DFT results

non-crystalline InGaZnO4 formed by cooling at 270 kelvin per picosecond, Ga atom (bonded to 4 O; 3.48 Å from the defect) at interstitial H (charge +1; as a hydroxyl; nearest metals Ga at 2.3 Å, Zn at 2.5 Å, Zn at 2.7 Å, In at 2.8 Å and In at 3.5 Å); HSE06 on r2SCAN geometries (remark: such values missed their lab check; a learned potential made the glass; includes a lasting rearrangement of the glass); ⁷¹Ga quadrupolar coupling constant C_Q: -16.7 MHz